Simulation summary

1. BaAg2O2 (I41/amd): DFT-PBEsol lowest optical phonon frequency at Γ (imaginary shown as negative) 31.60 cm-1
2. Li2MgSiSe4 (I-4): DFT-PBEsol atomic volume 23.4 Å³ per atom
3. Ca₂GeSe₄ (Ama2), lattice parameters set to Sr₂GeSe₄ values: DFT-HSE06 calculated energy gap 2.66 eV
4. KO₂F₂ (C2/m): AM05 (remark: doubtful: it relaxed to a cell whose proportions differ from the given one's by over 8%) N(E) within ~0.2 eV of EF 0.884 states/eV per atom
5. Be₄IrIn (F-43m), lattice parameters set to Be₄IrAl values: DFT-HSE06 calculated lowest direct band-gap energy E_dir 1.563 eV
6. Cd₃Mg₂S₄Te (R3m): DFT-HSE06 calculated energy gap 1.43 eV
7. SrGeAs2O8 (C2/m): r2SCAN+D3(BJ)-ATM (remark: doubtful: it includes the strain energy of another functional's geometry) formation energy -1.91 eV/atom
8. Ru₂CuAl₃ (Cmmm), pressure: 5 GPa: DFT-r2SCAN longest Al bond length in the first coordination shell 3.028 Å, volumetric change -2.458 %
9. HfSnO (P3m1): DFT-r2SCAN formation energy -1.62 eV/atom
10. Al₃GaN₂AsSb (Pmm2): DFT-r2SCAN average distance from Ga to its 2 nearest neighbors 2.650 Å
11. Pb4S2SeTe (P4mm): DFT-HSE06 calculated energy gap 0.77 eV
12. BaTaNbF₆ (P312): HISS+SOC electron effective mass 0.16 m0
13. Ta₃In (Cmmm): RPA@r2SCAN energy per atom referenced to the P4/mmm structure 45.76 meV per atom
14. ZnIn4As4S (R3m), on the lattice of ZnIn4P4S: PET-OMat-S (machine-learned potential) lowest optical phonon frequency at Γ (imaginary shown as negative) 24.23 cm-1
15. YAlO₃ (yttrium orthoaluminate) (Imma): DFT-HSE06 (remark: without LO-TO splitting) highest-frequency Γ mode without LO–TO splitting 780 cm-1
16. BaPdSiGe2 (I4mm): DFT-PBEsol bulk modulus B0 84 GPa
17. MgSc₂HfO₆ (R-3): DFT-PBEsol bulk modulus B0 125 GPa
18. hcp silver (P6₃/mmc): EAM (force field) (remark: without LO-TO splitting) highest-frequency Γ mode without LO–TO splitting 172 cm-1
19. VSe₂ (vanadium diselenide) (R3m), pressure: 1 GPa: r2SCAN+D3(BJ) magnetic moment 0.33 μ_B/atom
20. Sr₂SnS₃ (C2/c): DFT-PBEsol (remark: doubtful) electron effective mass 0.56 m0
21. Hf2TaV3N6 (R32): DFT-PBEsol (remark: without LO-TO splitting) highest-frequency Γ mode without LO–TO splitting 680 cm-1
22. VPd (Pmma), +0.75% uniaxial strain parallel to [100]: MEAM (force field) energy relative to the unstrained structure 0.541 meV per atom, uniaxial stress σ (positive in tension) 1.611 GPa
23. ZrRuCu2 (P4/mmm): DFT-PBEsol ρ(300 K) 13.3 μΩ-cm
24. CdGa₂Te₂Se₂ (C2): DFT-PBEsol calculated lowest direct band-gap energy E_dir 1.025 eV